| Formula | Symmetry | Case | Functional | Electron work function [eV] |
|---|---|---|---|---|
| orthorhombic YCoGe₂ | Cmcm | (110)-oriented surface, spin-restricted | r2SCAN meta-GGA | 3.45 |
| tetragonal CuRh₂O₄ | I4₁/amd | (101)-oriented surface | r2SCAN meta-GGA | 5.12 |
| monoclinic Hf₃Zr₂N₄ | C2/m | (101)-oriented surface | r2SCAN meta-GGA | 2.87 |
| orthorhombic Zn₃AsTe₂ | Cmc2₁ | (100)-oriented surface | r2SCAN meta-GGA | 5.63 |
| orthorhombic ReMnB₄ | Pmma | (011)-oriented surface | r2SCAN meta-GGA | 4.65 |
| LuNiSi2 | Cmcm | (110) surface, no spin | r2SCAN meta-GGA | 3.52 |
| Mn3Co2As5 | P63/mmc | (10-12) surface | r2SCAN meta-GGA | 4.89 |
| TiMoN2 | P63/mmc | (10-12) surface | r2SCAN meta-GGA | 4.18 |
| orthorhombic CoNi₂B₃ | Cmcm | (111)-oriented surface | r2SCAN meta-GGA | 5.27 |
| LaPdGe | P4/nmm | (001) surface | r2SCAN meta-GGA | 2.12 |
| Hf2TaW3 | P-3m1 | (10-12) surface | r2SCAN meta-GGA | 3.74 |
| Hf3B4N | P63/mmc | (10-10) surface | r2SCAN meta-GGA | 3.47 |
| cubic Ti₆InGa | Pm-3 | (111)-oriented surface | DFT (PBEsol) | 3.84 |
| orthorhombic HfSb | Cmcm | (010)-oriented surface | r2SCAN meta-GGA | 4.15 |
| tetragonal TaInSi | P4/nmm | (001)-oriented surface | r2SCAN meta-GGA | 3.49 |
| orthorhombic Cs₂Ti₅O₁₀ | Cmcm | (001)-oriented surface | r2SCAN meta-GGA | 1.33 |